With r2SCAN+rVV10, we obtain for orthorhombic IrCoSe2Br4 [Fdd2] a formation energy of -0.28 eV/atom. Calculations on triclinic PtHg2I6 [P-1] with DD-r2SCANH with spin-orbit coupling yield a computed E_gap of 2.18 eV. Calculations on alpha-AlLuB4 with DFT (r2SCAN) yield a magnetic moment of 0.00 μ_B/atom. With DFT (r2SCAN), we obtain for PrFe2P2 [I4/mmm] (remark: 4f moments left out) a maximum atomic magnetic moment μ_max of 2.30 μB, a volume magnetization μ_0M of 0.00 T, a spin polarization ratio at the Fermi energy (absolute value) of 0.0 % and an energetic preference for ferromagnetism over the lowest-lying alternative ordering of -131.3 meV per magnetic atom.